amorphous InGaZnO4 with a low mass density of 5.24 g cm⁻³, Ga atom (bonded to 4 O at 1.83 to 1.87 Å), defect-free, melt-quenched sample 7; LAK on r2SCAN geometries (remark: such values missed their lab check; a learned potential made the glass); nuclear quadrupole coupling constant C_Q of ⁷¹Ga 8.2 MHz
adsorbate-free GaN(10-10), reaction HfCl4 → HfCl3* + Cl* (dissociative adsorption), 0.99 nm² simulation cell; transition-state theory on ωB97M-V//r2SCAN+rVV10 (remark: r2SCAN+rVV10 missed its lab check on barriers); lg(k/s⁻¹), adsorbed state → TS, at 100 °C 8.7; lg(k/s⁻¹), adsorbed state → TS, at 200 °C 9.6; lg(k/s⁻¹), adsorbed state → TS, at 300 °C 10.2; lg(k/s⁻¹), adsorbed state → TS, at 400 °C 10.6
diamond cubic silicon in No. 227, copper–boron complex (Cu_i–B_Si), charge 0, atom: B with 4 Si at 2.06 to 2.16 Å and 1 Cu at 2.10 Å, part of the defect; HSE06 ΔSCF on r2SCAN geometries (remark: such values missed their lab check, which had only other elements; one k-point can split like atoms by about 0.3 eV); B 1s XPS chemical shift vs. B on the Si site (q = -1) 0.85 eV
alpha-cristobalite SiO2 (101) surface carrying 4.9 × 10¹⁴ single silanols/cm², band of the bend of CH bonded to two C and Hf (mixed with the Si-O stretch of OH bonded to Si; the 5th highest in wavenumber of 6 such; 2 modes per cell) at the reacting site after the step O-H* + HfCp(NMe2)3 → O-Hf(C5H5)(NMe2)2* + HNMe2, slab model with a cell area of 1.6 nm²; r2SCAN+rVV10 (remark: such values missed their lab check in r2SCAN+rVV10; the product may have lower forms); harmonic frequency ω of the band's lowest-frequency mode 907 cm⁻¹; position of the band's highest-lying mode in the harmonic approximation 911 cm⁻¹
isolated neutral Ar–Pb diatomic system, most stable electronic state found, plus sign indicates excess positive charge on the Pb side; scalar-relativistic r2SCAN; permanent dipole moment (PDM) at R = 0.7 Å -2.09 D; permanent dipole moment (PDM) at R = 0.8 Å -1.34 D; permanent dipole moment (PDM) at R = 0.9 Å -1.42 D; permanent dipole moment (PDM) at R = 1 Å -2.01 D; permanent dipole moment (PDM) at R = 1.1 Å -2.82 D; permanent dipole moment (PDM) at R = 1.2 Å -3.59 D
unsupported (111) nanosheet comprising 5 cationic layers of orthorhombic Pca21-ZrO2, polar axis [001], NH occupying surface O sites at a coverage of 4 per 46 Å² on each face; one-shot HSE06 on r2SCAN+rVV10 orbitals and geometries (remark: not checked against measurements); energy of the parent bulk crystal relative to the bulk monoclinic (P21/c) phase 62.4 meV per cation
amorphous In-Ga-Zn-O (In:Ga:Zn = 2:1:1), O atom (bonded to 4 In; 3.99 Å from the defect) at an O vacancy (charge +2; the missing O was bonded to 3 In and 1 Zn; nearest metals Zn at 2.1 Å, In at 2.2 Å, In at 2.8 Å, In at 2.9 Å and Ga at 3.1 Å); LAK on r2SCAN geometries (remark: such values missed their lab check; a learned potential made the glass; includes a lasting rearrangement of the glass); electric quadrupole coupling constant C_Q of the O-17 nucleus -1.07 MHz
the reaction cyclo[CH(SiI3)CHCHCHCH]* → cyclo[CH(SiI2)CHCHCHCH]* + I* on Si-terminated TiSi(210) (axes b < c < a); RPBE//rev-vdW-DF2 (remark: not checked against measurements); reaction energy relative to isolated adsorbed species, without coadsorbate interactions -0.63 eV
the Sc vacancy on Al/Sc-terminated L12 Al3Sc(111), ideal cut; PBEsol (remark: not checked against measurements); effective formation energy with chemical potentials set by the stoichiometric bulk crystal at 300 °C 1.40 eV
Mo adatom on a free-standing 1T-ZrS2 monolayer with a nearest-neighbour S divacancy across the layer, one vacancy in the top and one in the bottom face, at its most stable site; r2SCAN+rVV10; magnitude of z relative to the sheet midplane 1.91 Å; Bader charge of Mo 0.37 e; nearest-neighbour Mo–S distance 2.32 Å; nearest-neighbour Mo–Zr distance 2.83 Å
4H-silicon carbide, fluorine–vacancy complex (F_i–V_Si), 4H polytype, charge -2, spin 1/2, on the quasi-cubic site of Si, about Cs symmetry, nucleus: F with 1 C at 1.42 Å, part of the defect, 2.37 Å from the atom with the most spin; HSE06; Voronoi spin population of the atom 0.039 electrons; spin-up minus spin-down s occupation in the atom's PAW sphere 0.001 electrons; site-projected net spin of p character (PAW sphere) 0.028 electrons
acac_ad + NH3_ad → Hacac_ad + NH2_ad on the (111) surface of Cu, Hacac: acetylacetone (enol), acac: acetylacetonate; rev-vdW-DF2; breaking N-H bond distance at the TS 1.46 Å; transition-state O–H distance for the bond being formed 1.12 Å; imaginary frequency of the transition state (magnitude, rigid slab) 565 cm⁻¹; net charge on the adsorbate at the saddle point (Bader partitioning) -0.56 e; zero-point energy contribution to the forward activation barrier -0.12 eV
gas-phase reaction TiCl3(NEt2) → TiCl3 + NEt2; a collision-limit estimate on r2SCAN-D4//PBE0-D3(BJ) (remark: not checked against measurements); upper-limit estimate of log10(k∞ / s⁻¹) at T = 200 °C -14.5; upper-limit estimate of log10(k∞ / s⁻¹) at T = 300 °C -8.7; upper-limit estimate of log10(k∞ / s⁻¹) at T = 400 °C -4.5
HfCp2Me2 adsorbed on W(110), with half a layer of O in threefold hollows (2×1), coverage 0.88 per nm², reacted: split into HfC11H13 (on O) and CH3 (on W), 1 Hf-C bond opened; rev-vdW-DF2 (remark: not checked against measurements; other products may be lower); reactive adsorption energy from the gas (negative if exothermic) -1.86 eV
HCl(ads) on a-HfO2, OH site density 6.7 /nm², coverage 0.84 per nm², reacted: split into Cl (on Hf) and H (on O), 1 Cl-H bond opened; HSE06-D3//r2SCAN+rVV10 (remark: not checked against measurements; one small patch, and a learned potential made the glass; other products may be lower); reactive adsorption energy from the gas (negative if exothermic) -1.58 eV
Mg in place of Hf at the 180° domain wall on (010) in polar orthorhombic (Pca21) Hf0.5Zr0.5O2, with the tetragonal pattern reversed and the polar layers in register, which is locally Pbca, cations ordered in planes that alternate along c, charge -2, defect at (0, 0, 0) of the non-polar parent's cell, one defect per 53 Å² of wall, wall moving with oxygen crossing the cation plane; LDA on r2SCAN+rVV10 geometries (remark: not checked against measurements; uncorrected for its images' field, which can attract the wall); energy barrier for the DW to step through the point defect, easy direction of motion 0.851 eV; ΔE‡ of the domain-wall step through the defect, harder direction 0.910 eV; ΔE_barrier for the DW to pass the defect, overall, easier direction 0.879 eV; overall migration barrier of the domain wall past the defect in the harder direction 0.910 eV